DFT results

Q: What does r2SCAN give for AlN in P63mc (hexagonal wurtzite, tensile loading parallel to [2-1-13], cell otherwise free to deform)?
A: The elastic strain energy per atom under a tensile strain of 15% is 195.7 meV atom⁻¹, the elastic strain energy per atom under a tensile strain of 17.5% is 256.3 meV atom⁻¹, the elastic strain energy per atom under a tensile strain of 20% is 321.2 meV atom⁻¹, the elastic strain energy per atom under a tensile strain of 22.5% is 388.7 meV atom⁻¹, the elastic strain energy per atom under a tensile strain of 24.2% is 433.5 meV atom⁻¹ and the elastic strain energy per atom under a tensile strain of 25% is 456.5 meV atom⁻¹.